{"compound": "AgCuZnSiTe4", "space_group": "Pc, #7", "method": "r2SCAN", "theoretical minimum direct energy gap [eV]": 0.95}
{"compound": "Be5O2N2", "space_group": "P63/mmc, #194", "method": "r2SCAN", "formation enthalpy [eV per atom]": -1.95}
{"compound": "TaNb2Mo3", "space_group": "P-3m1, #164", "method": "r2SCAN", "compression modulus [GPa]": 231}
{"compound": "Ca5Zr2Sb4", "space_group": "P-4m2, #115", "method": "r2SCAN", "calculated density [g cm⁻³]": 4.40, "E_compound − E_competing phases [meV/atom]": 50, "cohesion energy [eV per atom]": 3.92, "electronic DOS g(EF) [per eV per atom]": 0.14}
{"compound": "ZnS (zinc sulfide)", "space_group": "Pa-3, #205", "method": "HSE06, of the electrons alone, at long wavelengths", "linear birefringence": 0.000, "real part of the refractive index": 2.479, "experiment": "ZnS (phase not stated): refractive index 2.4 (at 532 nm); ZnS (wurtzite, P63mc): size of the birefringence 0.004 (single crystal, at 1400 nm)"}
{"compound": "WB2S4", "space_group": "R3m, #160", "method": "r2SCAN+rVV10", "compression modulus [GPa]": 60}
{"compound": "Rb3AgAu3", "space_group": "Cmcm", "system": "wavelength: 1064, thickness: 10", "method": "r2SCAN", "b* value": 1, "C*": 6, "solar absorptivity of a planar surface [%]": 55, "visible light transmittance of a film 10 nm thick [%]": 63, "energy width of the hyperbolic regime [eV]": 0.20, "absolute reflectance anisotropy between polarizations at 1064 nm [points]": 57}
{"compound": "(NF3)2·HF", "space_group": "C2, #5", "method": "the Bethe-Salpeter equation for an X-ray absorption spectrum (on r2SCAN's bands)", "BSE-calculated cross-section σ at the first peak of the nitrogen K-edge NEXAFS spectrum [Mb]": 21.65}